Computed values

r²SCAN predicts that Cu2AgIn (Fm-3m) has a mean interband ε2 from 800 to 2500 nm of 1.7.
r²SCAN+rVV10 predicts that Cs2SnAs2S6 (P-3m1) has a mean Bader charge (Cs) of 0.82 e, a mean Bader charge (Sn) of 1.67 e, a mean Bader charge (As) of 0.82 e and a mean Bader charge (S) of -0.83 e.
r²SCAN predicts that La4RhPt2 (C2/m) (remark: metallic, and in good metals electrons carry most of the heat) has a bulk over shear modulus of 3.06, a longitudinal sound speed of 2.80 km/s, a transverse sound speed of 1.34 km/s, a mean sound speed of 1.50 km/s, a Debye temperature of 145 K and a minimum lattice thermal conductivity of 0.32 W/(m K).
r²SCAN+rVV10 gives the lithium barium gallium sulfide LiBa2GaS4 (P2_1/m) an elastic constant (C44) of 25.3 GPa, an elastic constant (C55) of 36.3 GPa, an elastic constant (C66) of 11.5 GPa, an elastic constant (C15) of -10.6 GPa, an elastic constant (C25) of 2.0 GPa and an elastic constant (C35) of 6.2 GPa.
r²SCAN gives the terbium palladium arsenide TbPdAs (Pnma) a sunlight absorbed by an opaque piece of 55 %, a daylight through a 10 nm film of 24 %, a width of hyperbolic range of 0.00 eV and a mean interband ε2 from 800 to 2500 nm of 11.
r²SCAN predicts that the yttrium silver silicide Y5Ag2Si2 (Cmce) has a permittivity at 633 nm (ε1) of -0.75 and a permittivity at 633 nm (ε2) of 15.
r²SCAN gives intermetallic Au6Zn7 (R-3m) an energy of formation of -0.1 eV per atom.
r²SCAN gives Nb6C5O (C2/m) a permittivity at 633 nm (ε1) of -9.4 and a permittivity at 633 nm (ε2) of 19.